DFT results

At the DFT (PBEsol) level, a Sb dopant on a Zn site (Sb_Zn) in zinc blende SeZn (defect charge of +1) (remark: from a small supercell, whose images affect the defect strongly) shows an on-site force constant of Sb (in any direction) of 7.6 eV/Å².